DFT results

* amorphous SiO2 with 4.1 OH per nm², tetrakis(dimethylamido)hafnium adsorbed on a full inhibitor layer of butyl(dimethylamino)dimethylsilane (bound by SiMe2(nBu)(NMe2) + H* → SiC6H15* + C2H7N; 2.1 per nm²), 1.45 nm² cell, gas at 10 Pa: transition-state theory on r2SCAN+rVV10 (remark: not checked against measurements; one patch of a glass that a learned potential made; the slab has a lower form; with estimated vibrations) log10(equilibrium coverage) of the molecularly adsorbed species at 250 °C, as a fraction of sites and with reactions neglected -8.1